Computed values

When Al₂RuTi [F4̄3m, #216] is calculated with DFT-LDA, the cell volume per atom is 13.8 Å³ per atom.
When Ga₂NP [R3m, #160] is calculated with optB88-vdW, the DOS within ~0.2 eV of E_F is 0.081 states/eV per atom.
We ran DFT (PBEsol) on GeSi₄Sn₃ [P1, #1] and found that its ω_max(Γ) of the simulation cell is 475.0 1/cm and its alloy formation enthalpy from the C2/c parent compounds SiGe and SiSn is 13.30 meV per atom.
We ran PET-OMat-S+D3(BJ) (machine-learned potential) on SSeZr [P3m1, #156] and found that its cell volume per atom is 23.2 Å³ per atom.
When D03 Fe3Ga [Fm-3m] (+6.75% shear strain between [001] and [110]) is calculated with SevenNet-l3i5 (machine-learned potential), the lowest zone-center optical phonon frequency (negative if imaginary) is 155.2 1/cm.
When rock-salt ScS [Fm-3m] (-1.5% uniaxial strain along [001]) is calculated with rev-vdW-DF2, the DOS within ~0.2 eV of E_F is 0.507 states/eV per atom, the average electron speed at the Fermi level is 7.480 10⁵ m/s, the elastic strain energy is 3.438 meV per atom and the uniaxial stress (+ tensile, − compressive) is -4.399 GPa.
When Ba6MgZnO8 [R32] is calculated with r2SCAN+D4, the effective mass of electrons is 0.63 m_0.
When In₂Mg₃O₆ [R3m, #160] is calculated with r2SCAN meta-GGA, the lattice parameter a is 3.428 Å, the unit-cell edge length c is 41.32 Å, the mass per unit volume is 4.722 g/cm^3 and the ⟨d_NN⟩ is 2.001 Å.
We ran HSE06 hybrid DFT on N₄Nb₂TiZr [Pmmm, #47] (on the lattice of ZrTiV2N4) and found that its computed E_g is 0.00 eV.
We ran WC on Ga₃PtY₂ [Cm, #8] and found that its DOS within ~0.2 eV of E_F is 0.461 states/eV per atom.
We ran HSE06 hybrid DFT on Au₃Hf₂Mg [P4/mmm, #123] and found that its DOS within ~0.2 eV of E_F is 0.632 states/eV per atom.
We ran PET-OMat-S (machine-learned potential) on In₂Ir [I4/mcm, #140] and found that its isotropic shear modulus μ (Hill approximation) is 41.16 GPa, its Young's modulus (Voigt–Reuss–Hill average) is 106.7 GPa, its second-order elastic constant C11 is 126.5 GPa, its second-order elastic constant C12 is 78.48 GPa, its second-order elastic constant C13 is 45.63 GPa and its second-order elastic constant C33 is 197.6 GPa.
When CuLa₂LiZn₄ [Amm2, #38] is calculated with r2SCAN meta-GGA, the heat of formation is -0.26 eV atom⁻¹.
When BiO₆SbSr [P312, #149] is calculated with AM05, the heat of formation is -1.61 eV atom⁻¹.
When LaZrN2 [R-3m] (on the lattice of YZrN2) is calculated with DFT (PBEsol), the phonon-induced electrical resistivity parallel to the basal plane at 300 K is 12.10 micro-ohm cm, the phonon-limited resistivity along the c axis at 300 K is 10.67 micro-ohm cm, the electron-phonon coupling strength λ is 0.385 and the average distance an electron travels between collisions at 300 K is 11.29 nm.
When Cu₂MgS₃SiTe [Cm, #8] is calculated with HSE06 hybrid DFT (remark: doubtful), the direction-averaged hole mass m_h (harmonic mean) is 0.760 m_0.